DFT results

crystal  symmetry  system  theory  remark  DOS within ~0.2 eV of EF [states/eV per atom]
SrMg2Zn2  I4/mmm  (100) surface, 6.6 Å film  optB88-vdW  -  0.643
orthorhombic Pt₂Ta  Immm  (110)-oriented surface, film 11.4 angstroms in thickness  vdW-DF-cx  -  0.500
monoclinic NbS₂Se₂W  C2/m  freestanding sheet, 1 ML  r²SCAN+SOC  -  0.457
tetragonal Hf₅NiRu₄  P4/mmm  (101)-oriented surface, film 12.5 angstroms in thickness  r²SCAN+rVV10  doubtful: the cells may differ in a second way, such as a distortion that only some of them made, so their differences needn't come from the stated change  0.544
MgInSnBi  -  (110) film, about 7 Å thick (on the ordered crystal's own axes), with Tl for the outermost In  DFT (r2SCAN)  doubtful  0.481
orthorhombic Al₃Au₂Hf₂IrZr  Amm2  (010)-oriented surface, film 11.6 angstroms in thickness  hybrid DFT (HSE06)  -  0.362
ScSbSe  P4/nmm  (110) surface, 10.7 Å film  hybrid DFT (HSE06)  -  0.352
orthorhombic Au₃Cu₂Pd₃  Immm  (100)-oriented surface, film 3.9 angstroms in thickness  hybrid DFT (HSE06)  -  0.275
Ni3CuAl2  P4/mmm  (101) surface, 8.2 Å film  vdW-DF-cx  -  0.564
tetragonal AgCu₃  P4/mmm  (110)-oriented surface, film 9.5 angstroms in thickness  optPBE-vdW  -  0.304
orthorhombic Ag₅Sn  Cmmm  (010)-oriented surface, film 12.1 angstroms in thickness  DFT (PBEsol)  -  0.389
PdSbSr  -  thin (112̄0)-oriented layer, around 9 Å in thickness, indices relative to the ordered structure's axes  hybrid DFT (HSE06)  -  0.547
tetragonal IPdTe  P4₂/mmc  (001)-oriented surface, film 8.4 angstroms in thickness  DFT (r2SCAN)  -  0.540
hexagonal Ca₃Ga₃Ge₂Rh  P6̄2m  (101̄0)-oriented surface, film 5.9 angstroms in thickness  DFT (PBEsol)  -  1.006
Au2Sb  P63/mmc  (0001) surface, 17.1 Å film  r²SCAN+SOC  -  0.449
hexagonal PPdSr  P6₃/mmc  (112̄0)-oriented surface, film 8.2 angstroms in thickness  TM  -  0.655
orthorhombic HfZn₄Zr  Immm  (100)-oriented surface, film 4.3 angstroms in thickness  DFT (PBEsol)  -  1.195
cubic MgRu₂Ta  Fm3̄m  (110)-oriented surface, film 4.4 angstroms in thickness  DFT (LDA)  -  1.374
orthorhombic AuBi₂Sn  Pmmn  -  r²SCAN+SOC  -  0.497
trigonal AsCSb₂Zr₄  P3̄m1  -  hybrid DFT (HSE06)  -  0.398
rhombohedral BaCd₂Ge₂Li₂  R3̄m  (101̄1)-oriented surface, film 11.7 angstroms in thickness  DFT (PBEsol)  -  0.249
monoclinic Au₅InSb₂  P2₁/m  (100)-oriented surface, film 9.7 angstroms in thickness  DFT (r2SCAN)  -  0.371
rhombohedral AgIr₃Sc₄  R3̄m  (112̄0)-oriented surface, film 4.6 angstroms in thickness  DFT (r2SCAN)  doubtful  0.571
Co2AlSi  -  (110) film, about 8 Å thick (on the ordered crystal's own axes)  DFT (PBEsol)  doubtful: a missing or small moment may come from starting with too little spin, or none  0.875